Relaxed structures from a DFT study of N2H4 adsorbed on Ir(211) precovered with 1.6 acac per nm²

They can include metastable forms and reference structures, such as a clean host or a free molecule. Learned potentials proposed many of the starting structures, and made any amorphous part.

A slab (C15H21Ir120O6), relaxed in rev-vdW-DF2 with the first 60 atoms held:
162
Lattice="13.643 0 0 -2.7286 13.3674 0 0 0 27.5" pbc="T T F"
Ir 6.822 0 6
Ir -0.273 1.337 6
Ir 6.276 2.674 6
Ir -0.819 4.01 6
Ir 5.73 5.347 6
Ir -1.364 6.684 6
Ir 5.184 8.02 6
Ir -1.91 9.357 6
Ir 4.639 10.694 6
Ir -2.456 12.031 6
Ir 2.183 0.446 6.788
Ir 8.732 1.782 6.788
Ir 1.637 3.119 6.788
Ir 8.186 4.456 6.788
Ir 1.091 5.792 6.788
Ir 7.64 7.129 6.788
Ir 0.546 8.466 6.788
Ir 7.094 9.803 6.788
Ir 0 11.139 6.788
Ir 6.549 12.476 6.788
Ir 11.187 0.891 7.575
Ir 4.093 2.228 7.575
Ir 10.642 3.565 7.575
Ir 3.547 4.901 7.575
Ir 10.096 6.238 7.575
Ir 3.002 7.575 7.575
Ir 9.55 8.912 7.575
Ir 2.456 10.248 7.575
Ir 9.004 11.585 7.575
Ir 1.91 12.922 7.575
Ir 0 0 8.363
Ir 6.549 1.337 8.363
Ir -0.546 2.674 8.363
Ir 6.003 4.01 8.363
Ir -1.091 5.347 8.363
Ir 5.457 6.684 8.363
Ir -1.637 8.02 8.363
Ir 4.912 9.357 8.363
Ir -2.183 10.694 8.363
Ir 4.366 12.031 8.363
Ir 9.004 0.446 9.151
Ir 1.91 1.782 9.151
Ir 8.459 3.119 9.151
Ir 1.364 4.456 9.151
Ir 7.913 5.792 9.151
Ir 0.819 7.129 9.151
Ir 7.367 8.466 9.151
Ir 0.273 9.803 9.151
Ir 6.822 11.139 9.151
Ir -0.273 12.476 9.151
Ir 4.366 0.891 9.938
Ir 10.914 2.228 9.938
Ir 3.82 3.565 9.938
Ir 10.369 4.901 9.938
Ir 3.274 6.238 9.938
Ir 9.823 7.575 9.938
Ir 2.729 8.912 9.938
Ir 9.277 10.248 9.938
Ir 2.183 11.585 9.938
Ir 8.732 12.922 9.938
Ir 13.342 1.335 10.717
Ir 6.252 2.672 10.714
Ir 12.797 4.008 10.718
Ir 5.706 5.348 10.715
Ir 12.243 6.675 10.718
Ir 5.155 8.022 10.725
Ir 11.703 9.355 10.718
Ir 4.61 10.687 10.719
Ir 11.155 12.021 10.719
Ir 4.063 13.36 10.717
Ir 6.519 12.468 11.449
Ir 2.143 0.44 11.455
Ir 8.701 1.781 11.454
Ir 1.614 3.119 11.452
Ir 8.165 4.454 11.45
Ir 1.059 5.785 11.459
Ir 7.613 7.125 11.458
Ir 0.508 8.456 11.463
Ir 7.069 9.804 11.459
Ir -0.029 11.138 11.46
Ir 11.19 0.88 12.267
Ir 4.091 2.232 12.258
Ir 10.647 3.569 12.298
Ir 3.556 4.903 12.298
Ir 10.107 6.225 12.336
Ir 3.017 7.539 12.303
Ir 9.559 8.909 12.29
Ir 2.461 10.244 12.261
Ir 9.013 11.585 12.333
Ir 1.916 12.955 12.296
Ir 6.551 1.34 13.127
Ir -0.528 2.672 13.12
Ir 6.004 4.022 13.111
Ir -1.091 5.349 13.133
Ir 5.471 6.687 13.138
Ir -1.631 8.017 13.118
Ir -2.168 10.695 13.12
Ir 4.358 12.029 13.137
Ir -2.721 13.356 13.117
Ir 4.92 9.362 13.153
Ir 8.953 0.43 13.757
Ir 1.876 1.762 13.763
Ir 8.397 3.127 13.762
Ir 1.307 4.467 13.768
Ir 7.899 5.79 13.779
Ir 0.805 7.13 13.786
Ir 7.336 8.464 13.766
Ir 0.252 9.798 13.779
Ir 6.789 11.165 13.78
Ir -0.262 12.487 13.789
Ir 10.831 2.206 14.533
Ir 3.737 3.543 14.533
Ir 2.628 8.919 14.503
Ir 2.095 11.536 14.505
Ir 4.291 0.879 14.584
Ir 10.298 4.863 14.561
Ir 3.21 6.232 14.559
Ir 9.73 7.566 14.563
Ir 9.212 10.242 14.589
Ir 8.63 12.935 14.565
H 6.97 8.034 16.229
H -1.425 9.428 16.219
H 0.152 2.054 16.285
H 6.713 3.428 16.285
O 11.846 0.258 16.395
O 4.767 1.622 16.395
C 11.705 1.613 16.401
C 4.622 2.977 16.391
O 9.998 8.026 16.489
C 10.087 9.375 16.534
C 10.328 2.138 16.584
C 3.24 3.494 16.587
O 10.236 4.549 16.631
O 3.17 5.905 16.629
C 8.931 10.223 16.734
H 12.794 3.441 16.808
H 5.707 4.811 16.798
H -2.12 10.985 16.77
H 9.617 1.358 16.891
C 12.923 2.352 16.888
H 2.543 2.71 16.912
C 5.835 3.723 16.88
C 11.461 9.893 16.868
H 9.18 11.232 17.082
C 10.075 3.439 17.212
C 2.976 4.794 17.202
C 7.572 9.839 17.243
C 7.116 8.402 17.265
H 7.876 7.745 17.712
O 6.853 10.732 17.679
H 6.159 8.339 17.796
H 13.114 2.073 17.941
H 6.017 3.453 17.936
H -1.955 9.61 17.912
H 1.325 4.553 18.514
H 8.563 2.992 18.641
C 9.56 3.464 18.618
C 2.392 4.829 18.582
H 9.484 4.494 18.983
H 2.463 5.839 19.003
H 2.875 4.095 19.241
H 10.204 2.864 19.279
